When 6.25 cat% Y-doped polar orthorhombic HfO₂ (Pca21) with charge-compensating vacancies on 1.56% of the oxygen sites and dopants sequentially filling neighboring cation layers perpendicular to the c axis (Hf₃₀Y₂O₆₃ cell, zero applied stress, homogeneous P reversal with polar → spacer and spacer → polar layer transformation) is calculated with GGA-PBEsol (remark: not checked against measurements), the end-point energy difference of the switching path (final minus initial) at fixed dopant arrangement is 12.2 meV per formula unit and the c-axis spontaneous polarization, half the polarization change on switching is 49.9 μC/cm2.
We ran r2SCAN+rVV10 on Pca2₁ ZrO₂ with Sc on 12.5% and Mo on 6.25% of the cation sites (no applied stress, Zr₂₆Sc₄Mo₂O₆₄ quasirandom supercell (one configuration), homogeneous reversal via polar-spacer layer interchange) (remark: not checked against measurements) and found that its end-point energy difference of the switching path (final minus initial) at fixed dopant arrangement is -0.8 meV per formula unit and its c-axis spontaneous polarization, half the polarization change on switching is 48.1 μC/cm2.